DFT results

orthorhombic iridium diboride (IrB2) (space group Pmmn), at 20 GPa / LDA (VWN) / density of states within about 0.2 eV of the Fermi energy 0.256 states/eV per atom